Simulation summary

- O4PtSi in Cmmm, no. 65: r²SCAN hole effective mass (harmonic mean over directions) 1.359 m_0